Computed values

- NaCl-type scandium monosulfide, uniaxial ε_[001] = -2.25%, ε_⊥ = 0: rev-vdW-DF2 (remark: without LO-TO splitting) ω_max(Γ) 370 cm-1
- Ag2Pt5Cu (space group I4/mmm): GGA-PBEsol (remark: without LO-TO splitting) ω_max(Γ) 222 cm-1
- In2GaAlP4 (space group Cm): r2SCAN meta-GGA (remark: without LO-TO splitting) ω_max(Γ) 425 cm-1
- Na2TlNbO4 (space group I-42m), -1% biaxial strain in the (001) plane: GAM (remark: without LO-TO splitting) ω_max(Γ) 769 cm-1
- thortveitite (Sc2Si2O7) (space group C2/m): r2SCAN+D3(BJ)-ATM (remark: without LO-TO splitting) ω_max(Γ) 1166 cm-1
- Zr3SSe5 (space group P3m1), +2% biaxial strain in the (0001) plane, other dimensions held: GFN1-xTB (tight binding) (remark: doubtful: it relaxed to a cell whose proportions differ from the given one's by over 8%; without LO-TO splitting) ω_max(Γ) 240 cm-1
- double perovskite strontium aluminum tantalate (space group Fm-3m), uniaxial [001] strain of -2.4%: BEEF-vdW (remark: without LO-TO splitting) ω_max(Γ) 849 cm-1
- CuAg2Al (space group I4/mmm), on the lattice of CuAg2In: HSE06 hybrid DFT (remark: without LO-TO splitting) ω_max(Γ) 173 cm-1